DFT results

Calculations on BaLiAs (space group No. 187) with MS2 yield an atomic volume of 27 Å³/atom.
Calculations on InBSb₂ (space group No. 160) with DFT (PBE) yield an atomic volume of 27 Å³/atom.